DFT results

bare Si(111), with adatoms and rest atoms (2×2), S atom (in C2H5S; bonded to C, and to Si of the surface) of reacted EtSH (split into C2H5S (on Si) and H (on Si)), coverage 0.65 per nm² / r²SCAN+rVV10 (remark: the real surface's full reconstruction is left out; other products may be lower) / S-C bond distance: 1.84 angstrom / length of the S-Si bond to the substrate: 2.13 angstrom / z − z(top heavy atom of the adsorbate-free surface): 2.4 angstrom